Within hybrid DFT (HSE06), tetragonal Fr₂WOCl₅ [I4mm, No. 107] is found to have a theoretical bandgap energy of 2.70 eV.
tetragonal TaO(AsO₄) [P4/n, No. 85] was studied in hybrid DFT (HSE06), where its theoretical bandgap energy equals 5.38 eV.
Within DFT (r2SCAN), Pd5Au [Cmmm] is found to have a theoretical bandgap energy of 0.00 eV.
tetragonal K₂TcF₆ [P4₂/mnm, No. 136] was studied in hybrid DFT (HSE06), where its theoretical bandgap energy equals 4.51 eV.
Within hybrid DFT (HSE06), monoclinic BaAuSbSe₃ [P2₁/m, No. 11] is found to have a theoretical bandgap energy of 0.96 eV.
Within hybrid DFT (HSE06), CaV2O6 [P-31m] is found to have a theoretical bandgap energy of 3.09 eV.
As measured, GeSe2 (P21/c) has a band gap of 2.5 eV (crystalline). β-GeSe2 [P21/c] was studied in hybrid DFT (HSE06), where its theoretical bandgap energy equals 2.44 eV.
Within DFT (r2SCAN), KGdTe2O8 [Cmcm] is found to have a theoretical bandgap energy of 2.33 eV.
Measurements on Sb2Te3 (R-3m) find a band gap of 0.3 eV (300 K). rhombohedral Sb₂Te₃ was studied in GW (G₀W₀@HSE06), where its theoretical bandgap energy equals 0.50 eV.
Within hybrid DFT (HSE06), trigonal Ba₃PuTi₂O₉ [P3̄m1, No. 164] is found to have a theoretical bandgap energy of 3.21 eV.
rhombohedral Sc₄Ag₂AuIn [R3̄m, No. 166] was studied in DFT (r2SCAN), where its theoretical bandgap energy equals 0.00 eV.
Within hybrid DFT (HSE06), tetragonal Rb₂CaEuP₂ [P4̄m2, No. 115] is found to have a theoretical bandgap energy of 1.57 eV.